With DD-r2SCAN, we obtain for Hᵢ-Hᵢ in monoclinic hafnium(IV) oxide (total spin moment of 0 μB in the +2 charge state and 1 μB in the +1 charge state) (remark: one charge is never the lowest (negative U); the pair isn't bound at some charges; such values missed their lab check) a Franck–Condon relaxation energy in charge state +2 after a vertical transition from charge state +1 of 1.09 eV, a Huang-Rhys parameter for charge state +2, from the relaxed geometry of charge state +1 of 27, an effective phonon energy ħΩ in charge state +2, along the +2/+1 configuration coordinate of 34 meV and an effective phonon energy ħΩ in charge state +1, along the +2/+1 configuration coordinate of 30 meV.